Computed values

r2SCAN+rVV10 gives bare Al(110) following fluorine adsorption, 26.7 × 10¹⁴ cm⁻² F added (0.90 nm² cell) (remark: a rebuilt layer, which a real surface needn't reach) a mean length of the F-Al bonds formed by added F with Al coordination number 2 of 1.827 Å.